Calculated properties

Calculations on the metathesis reaction WF6 + GeH4 → WHF5 + GeH3F in the gas phase with transition-state theory with Eckart tunneling on PW6B95-D3(BJ)//ωB97X-D3(BJ) (remark: not checked against measurements) yield a log10 of the high-pressure-limit rate constant (cm³ molecule⁻¹ s⁻¹) at 100 °C of -31.4, a log10 of the high-pressure-limit rate constant (cm³ molecule⁻¹ s⁻¹) at 200 °C of -27.4, a log10 of the high-pressure-limit rate constant (cm³ molecule⁻¹ s⁻¹) at 300 °C of -24.8 and a log10 of the high-pressure-limit rate constant (cm³ molecule⁻¹ s⁻¹) at 400 °C of -23.0.

With transition-state theory with Eckart tunneling on PBE0-D3(BJ)//ωB97X-D3(BJ), we obtain for the gas-phase protolysis InCp + CH3C(O)OH → In(CH3C(O)O) + CpH (remark: the same calculation in ωB97M-V missed its lab check on rates) a log10 of the high-pressure-limit rate constant (cm³ molecule⁻¹ s⁻¹) at 100 °C of -19.2, a log10 of the high-pressure-limit rate constant (cm³ molecule⁻¹ s⁻¹) at 200 °C of -18.2, a log10 of the high-pressure-limit rate constant (cm³ molecule⁻¹ s⁻¹) at 300 °C of -17.5 and a log10 of the high-pressure-limit rate constant (cm³ molecule⁻¹ s⁻¹) at 400 °C of -17.0.

Calculations on the gas-phase protolysis Rh(EtCp)(chd) + HBr → Rh(chd)Br + EtCpH (EtCpH: 1-ethylcyclopentadiene, chd: 1,3-cyclohexadiene) with transition-state theory with Eckart tunneling on PW6B95-D3(BJ)//ωB97X-D3(BJ) (remark: the same calculation in ωB97M-V missed its lab check on rates) yield a log10 of the high-pressure-limit rate constant (cm³ molecule⁻¹ s⁻¹) at 100 °C of -22.1, a log10 of the high-pressure-limit rate constant (cm³ molecule⁻¹ s⁻¹) at 200 °C of -20.3, a log10 of the high-pressure-limit rate constant (cm³ molecule⁻¹ s⁻¹) at 300 °C of -19.2 and a log10 of the high-pressure-limit rate constant (cm³ molecule⁻¹ s⁻¹) at 400 °C of -18.4.

Calculations on the gas-phase formation of VO(NH2NH)Cl2 and HCl from VOCl3 and N2H4 by protonolysis with transition-state theory with Eckart tunneling on ωB97M-V//ωB97X-D3(BJ) (remark: this method missed its lab check on rates; overstated, as the saddle lies below the reactants) yield a log10 of the high-pressure-limit rate constant (cm³ molecule⁻¹ s⁻¹) at 100 °C of -13.5, a log10 of the high-pressure-limit rate constant (cm³ molecule⁻¹ s⁻¹) at 200 °C of -13.9, a log10 of the high-pressure-limit rate constant (cm³ molecule⁻¹ s⁻¹) at 300 °C of -14.1 and a log10 of the high-pressure-limit rate constant (cm³ molecule⁻¹ s⁻¹) at 400 °C of -14.3.

Calculations on the metathesis reaction SnCl4 + SiH(CH3)3 → SnHCl3 + SiCl(CH3)3 in the gas phase with transition-state theory with Eckart tunneling on PBE0-D3(BJ)//ωB97X-D3(BJ) (remark: not checked against measurements) yield a log10 of the high-pressure-limit rate constant (cm³ molecule⁻¹ s⁻¹) at 100 °C of -28.5, a log10 of the high-pressure-limit rate constant (cm³ molecule⁻¹ s⁻¹) at 200 °C of -25.5, a log10 of the high-pressure-limit rate constant (cm³ molecule⁻¹ s⁻¹) at 300 °C of -23.6 and a log10 of the high-pressure-limit rate constant (cm³ molecule⁻¹ s⁻¹) at 400 °C of -22.2.

With transition-state theory with Eckart tunneling on r2SCAN-D4//ωB97X-D3(BJ), we obtain for the gas-phase formation of GaFI2 and HF from GaF2I and HI by protonolysis (remark: the same calculation in ωB97M-V missed its lab check on rates; overstated, as the saddle lies below the reactants) a log10 of the high-pressure-limit rate constant (cm³ molecule⁻¹ s⁻¹) at 100 °C of -9.8, a log10 of the high-pressure-limit rate constant (cm³ molecule⁻¹ s⁻¹) at 200 °C of -10.2, a log10 of the high-pressure-limit rate constant (cm³ molecule⁻¹ s⁻¹) at 300 °C of -10.6 and a log10 of the high-pressure-limit rate constant (cm³ molecule⁻¹ s⁻¹) at 400 °C of -10.9.

Calculations on the bimolecular oxidative-addition reaction between Pt(CH3)2(CO)2(g) and HI(g) producing PtH(CH3)2I(CO)2(g) with transition-state theory with Eckart tunneling on PW6B95-D3(BJ)//ωB97X-D3(BJ) (remark: the same calculation in ωB97M-V missed its lab check on rates; may be far slower at low pressure) yield a log10 of the high-pressure-limit rate constant (cm³ molecule⁻¹ s⁻¹) at 100 °C of -24.6, a log10 of the high-pressure-limit rate constant (cm³ molecule⁻¹ s⁻¹) at 200 °C of -22.2, a log10 of the high-pressure-limit rate constant (cm³ molecule⁻¹ s⁻¹) at 300 °C of -20.7 and a log10 of the high-pressure-limit rate constant (cm³ molecule⁻¹ s⁻¹) at 400 °C of -19.6.

With transition-state theory with Eckart tunneling on CCSD(T)//ωB97X-D3(BJ), we obtain for the metathesis reaction TiF4 + GeH4 → TiHF3 + GeH3F in the gas phase (remark: not checked against measurements; its basis overbinds saddles with such heavy atoms, so the barrier is probably too low) a log10 of the high-pressure-limit rate constant (cm³ molecule⁻¹ s⁻¹) at 100 °C of -32.0, a log10 of the high-pressure-limit rate constant (cm³ molecule⁻¹ s⁻¹) at 200 °C of -27.8, a log10 of the high-pressure-limit rate constant (cm³ molecule⁻¹ s⁻¹) at 300 °C of -25.0 and a log10 of the high-pressure-limit rate constant (cm³ molecule⁻¹ s⁻¹) at 400 °C of -23.1.

With transition-state theory with Eckart tunneling on PW6B95-D3(BJ)//ωB97X-D3(BJ), we obtain for the metathesis reaction SiCl(CH3)3 + GeH4 → SiHCl(CH3)2 + GeH3CH3 in the gas phase (remark: not checked against measurements) a log10 of the high-pressure-limit rate constant (cm³ molecule⁻¹ s⁻¹) at 100 °C of -56.6, a log10 of the high-pressure-limit rate constant (cm³ molecule⁻¹ s⁻¹) at 200 °C of -47.6, a log10 of the high-pressure-limit rate constant (cm³ molecule⁻¹ s⁻¹) at 300 °C of -41.7 and a log10 of the high-pressure-limit rate constant (cm³ molecule⁻¹ s⁻¹) at 400 °C of -37.5.

With transition-state theory with Eckart tunneling on PBE0-D3(BJ)//ωB97X-D3(BJ), we obtain for the gas-phase abstraction Mo((CH3)3CN)2(N(CH3)2)2 + OH → Mo(CH3C(CH2)(CH3)N)((CH3)3CN)(N(CH3)2)2 + H2O (remark: not checked against measurements; overstated, as the saddle lies below the reactants) a log10 of the high-pressure-limit rate constant (cm³ molecule⁻¹ s⁻¹) at 100 °C of -10.4, a log10 of the high-pressure-limit rate constant (cm³ molecule⁻¹ s⁻¹) at 200 °C of -11.1, a log10 of the high-pressure-limit rate constant (cm³ molecule⁻¹ s⁻¹) at 300 °C of -11.5 and a log10 of the high-pressure-limit rate constant (cm³ molecule⁻¹ s⁻¹) at 400 °C of -11.8.

With transition-state theory with Eckart tunneling on ωB97M-V//ωB97X-D3(BJ), we obtain for the gas-phase silylation GeH4 + Si2Cl6 → GeH3SiCl3 + SiHCl3 (remark: not checked against measurements) a log10 of the high-pressure-limit rate constant (cm³ molecule⁻¹ s⁻¹) at 100 °C of -51.8, a log10 of the high-pressure-limit rate constant (cm³ molecule⁻¹ s⁻¹) at 200 °C of -43.7, a log10 of the high-pressure-limit rate constant (cm³ molecule⁻¹ s⁻¹) at 300 °C of -38.3 and a log10 of the high-pressure-limit rate constant (cm³ molecule⁻¹ s⁻¹) at 400 °C of -34.5.

Calculations on the metathesis reaction Al(CH3)2Cl + SiH2I2 → Al(CH3)2I + SiH2ClI in the gas phase with transition-state theory with Eckart tunneling on CCSD(T)//ωB97X-D3(BJ) (remark: not checked against measurements; its basis overbinds saddles with such heavy atoms, so the barrier is probably too low) yield a log10 of the high-pressure-limit rate constant (cm³ molecule⁻¹ s⁻¹) at 100 °C of -22.3, a log10 of the high-pressure-limit rate constant (cm³ molecule⁻¹ s⁻¹) at 200 °C of -20.8, a log10 of the high-pressure-limit rate constant (cm³ molecule⁻¹ s⁻¹) at 300 °C of -19.8 and a log10 of the high-pressure-limit rate constant (cm³ molecule⁻¹ s⁻¹) at 400 °C of -19.1.